Computed values

According to LAK on r2SCAN geometries, a Ga atom (with a share of the trapped electrons; neighbours O at 1.91, 1.95 and 1.95 Å; nearest metal Ga at 2.48 Å; 4.45 Å from the defect) at an O vacancy holding one H (charge -1; as H on metal; the missing O was bonded to 1 In and 3 Ga; nearest metals Ga at 1.8 Å, Ga at 2.0 Å, In at 2.5 Å, Ga at 2.5 Å and Ga at 3.1 Å) in amorphous In-Ga-Zn-O (In:Ga:Zn = 1:4:1) (remark: such values missed their lab check; a learned potential made the glass; metals trap two of the electrons, and in HSE06 such forms are almost never as stable as charge +1) has a ⁷¹Ga quadrupolar coupling constant C_Q of -27.4 MHz and an electric field gradient asymmetry parameter of 0.49.
According to harmonic transition-state theory on RPBE//rev-vdW-DF2, the elementary step HI* → H* + I* on F/Rh(111) (F precoverage 11.9 nm⁻²) (A = 1.01 nm²) (remark: any barrier to entering the layer is left out; no saddle, as the path falls straight to the products) has a log10 of the unblocked reaction probability per gas-surface encounter at 300 °C (no blocking by the layer) of -9.2.
According to r2SCAN+rVV10, tetragonal PbTiO₃ with Y replacing Ti at a head-to-tail 90° (101) domain wall (defect at (0.5, 0.5, 0.5) in the nonpolar prototype cell, charge -1, areal density on the wall of 1 per 89 Å²) (remark: not checked against measurements; the periodic cell distorts the wall's potential step; uncorrected for its images' field, which can attract the wall) has a binding energy of the defect to the domain wall, positive for attraction of 0.128 eV and an absolute value of the defect energy difference between the two domains of 0.000 eV.
According to HSE06-D3(BJ)//r2SCAN+rVV10, the reaction O-Y(MeCp)2* + H2O → O-Y(MeCp)(OH)* + MeCpH (co-reactant's ligand exchange; following O-H* + Y(MeCp)3 → O-Y(MeCp)2* + MeCpH; the grafted Y is bonded to one O and one OH of the surface) on α-cristobalite SiO2(101) with 4.9 single silanols per nm² (1.63 nm² cell) (remark: not checked against measurements) has a reaction energy from separated reactants to separated products of 0.72 eV, an E(separated products) − E(separated reactants) at the best site found of -0.08 eV, an E(adsorbed products before desorption) − E(separated reactants) of -0.39 eV and a ΔE for desorption of the volatile product of 1.11 eV.
At the r2SCAN+rVV10 level, a wurtzite-phase Al₀.₇₅Y₀.₂₅N(0001) layer between two nickel (111) contacts held at the same potential (MFM stack with abrupt interfaces, single-domain FE of 8 cation layers, lower-fraction cation in ordered zigzag chains, FCC nickel strained to the FE lattice) (remark: not checked against measurements) shows an out-of-plane polarization Pz of the film's central structure, evaluated at zero field with the nonpolar layered hexagonal phase as the reference of 116.6 μC cm⁻², a displacement field D in the middle of the film of 117.7 μC cm⁻², an out-of-plane strain at the film center relative to bulk with the same in-plane lattice parameters of 0.1 % and an average out-of-plane polar displacement of cations relative to anions in the bulk of 0.57 Å.
According to DFT-r2SCAN, an O atom (bonded to 3 In; 3.37 Å from the defect) at an O vacancy (charge 0; the missing O was bonded to 4 In; nearest metals In at 1.7 Å, In at 2.2 Å, In at 2.3 Å, In at 2.6 Å and In at 3.8 Å) in In₂O₃ in the amorphous state (remark: not checked against measurements; a learned potential made the glass; it may ionize in a larger cell; includes a lasting rearrangement of the glass; with the core hole its sign may differ) has an initial-state oxygen 1s core-electron binding energy minus its mean value in the film without defects of -0.33 eV and an initial-state O 1s core-level binding energy shift relative to the same atom in the defect-free structure of -0.05 eV.
At the DFT-r2SCAN level, Nb on Si's site at the 30° Shockley partial in Si (Fd-3m) (Burgers vector 1/6⟨112⟩, line along ⟨110⟩, glide plane (111), core structure: glide set, with its core atoms paired along the line, one defect per 15.4 Å of line) (remark: not checked against measurements) shows an ε(+1/0) − E_VBM,bulk at the core of 0.31 eV, an ε(+1/0) − E_VBM in the bulk of 0.21 eV and an ε(0/-1) − E_VBM in the bulk of 0.39 eV.
At the DFT-r2SCAN level, Pca21-phase Hf₀.₅Zr₀.₅O₂ with strontium on 3.12% of its cation sites, 1.56% of its O sites vacant to compensate and a further 3.12% vacant without compensation (cell and ions relaxed to zero stress, single Zr₁₆Hf₁₅SrO₆₁ SQS cell, single-domain state, 1 along the long axis, 3 along P measured from the fluorite phase) (remark: not checked against measurements) shows a piezoelectric charge coefficient (d33) of -1.8 pm/V, a piezoelectric charge coefficient (d31) of -2.0 pm/V, a piezoelectric charge coefficient (d32) of -2.2 pm/V, a piezoelectric charge coefficient (d15) of 0.2 pm/V, a piezoelectric charge coefficient (d24) of 9.1 pm/V and an effective piezoelectric coefficient d33,f of a clamped film along c of -3.11 pm/V.
According to DFT-PBEsol, Cl randomly substituted for Ir in IrAl (Pm3̄m, cubic) (Ir-site fraction 24%, overall site fraction 11.8/100) (remark: the lattice partly rebuilt itself on relaxing; a cell changed shape, which a film might not allow; not fully relaxed) has a d_min(Cl–Cl) of 2.65 Å, a smallest separation between any chlorine atom and its nearest iridium neighbour of 2.25 Å, a smallest separation between any chlorine atom and its nearest aluminum neighbour of 2.17 Å, a d_min(Ir–Ir) of 2.65 Å, a smallest separation between any iridium atom and its nearest aluminum neighbour of 2.34 Å and a d_min(Al–Al) of 2.54 Å.
According to DFT (LDA), a bilayer of GaSe-type Ga2SSe (S-Ga-Ga-Se from the bottom) on H-MoTe2 in AbA CaaC stacking (stacking order: bottom → top, anions: uppercase, in-plane lattices: strained to match) (remark: not checked against measurements) has an energy relative to AbA BccB stacking of 17.01 meV per unit cell, an interlayer gap Δz between the interfacial atomic planes of 3.236 Å, a ΔV (top vacuum − bottom vacuum) of 259.8 mV, an ω_shear (rigid layers) of 13.8 1/cm and an interlayer breathing mode of rigid layers of 24.7 1/cm.
According to r2SCAN on r2SCAN+rVV10 geometries, a surface Cu atom (bonded to 9 Cu, and to Ga of the adsorbate; 0.1 Å below the adsorbate-free surface's top heavy atom) beside intact adsorbed GaF3 on bare Cu(111) (coverage 1.14 per nm²) has an atoms-in-molecules (AIM) charge on Cu in the ground state of -0.21 e and a Bader atomic charge q(Cu) in the core-hole final state, hole charge counted of 0.29 e.
At the DFT-r2SCAN level, Cl-doped wurtzite CdSe (P6₃mc) with Cl on 1.39% of the Se sites (2.4×10²⁰ cm⁻³) (neutral dopant repeated periodically, cell clamped at the dopant-free r2SCAN+rVV10 lattice, SO coupling ignored) (remark: not checked against measurements) shows a Fermi energy measured from the bottom of the conduction band of 0.802 eV.